We ran rev-vdW-DF2 on Mo4S5SeTe2 (P3m1) and found that its N(E) within ~0.4 eV of EF is 0.114 states/eV per atom.
When MgNaP (P4/nmm) is calculated with PET-MAD-S 1.6 (machine-learned potential), the G_Hill is 37.29 GPa, the Hill-averaged Young's modulus is 86.29 GPa, the elastic stiffness constant C11 is 92.47 GPa, the elastic stiffness constant C12 is 5.25 GPa, the elastic stiffness constant C13 is 22.16 GPa and the elastic stiffness constant C33 is 95.11 GPa.
When AlLiPI (R3m) is calculated with PET-OMAD-S (machine-learned potential), the G_Hill is 8.60 GPa, the Hill-averaged Young's modulus is 22.61 GPa, the elastic stiffness constant C11 is 39.42 GPa, the elastic stiffness constant C12 is 26.53 GPa, the elastic stiffness constant C13 is 4.58 GPa and the elastic stiffness constant C33 is 37.18 GPa.
We ran DFT (PBEsol) on Cr5P4I4 (P3m1) (under biaxial strain of +2% in the (0001) plane) and found that its relative change in the (0001) interplanar spacing is -1.491 %.
When Sn5Si3C2 (Cm) is calculated with DFT (r2SCAN), the cell volume per atom is 21 A^3/atom.
We ran MACE-MPA-0+D3(BJ) (machine-learned potential) on TaScO4 (Cmc21) (-1.2% strain applied along the [100] axis) and found that its ΔE vs. the undeformed cell is 0.867 meV/atom and its uniaxial stress σ (positive in tension) is -1.749 GPa.
We ran MACE-MPA-0 (machine-learned potential) on CsICl2 (R-3m) ([0001], [1-100] shear strain component = +3%) (remark: without LO-TO splitting) and found that its highest Γ-point phonon frequency is 258 cm-1.
When ordered SnS0.75Se1.25 (P3m1) is calculated with DFT (LDA), the lowest zone-center optical phonon frequency (negative if imaginary) is -38.80 cm-1.